DFT (r2SCAN) gives phosphorus interstitial migration in tetragonal moly disilicide [I4/mmm, No. 139] (kick-out path (P onto the Si site, Si ejected), highest saddle in the [001] direction, P bonded to 2 Si and 4 Mo, with off-lattice host Si) a q_Bader(P) of -1.49 e and a P Bader volume of 15.6 Å^3.
DFT (r2SCAN) predicts that interstitial P in TaN [P-6m2] (most stable site, P takes a site of N and pushes that atom out, P next to 1 N and 6 Ta, host N displaced off the lattice sites) has a q_Bader(P) of -1.03 e and a P Bader volume of 13.3 Å^3.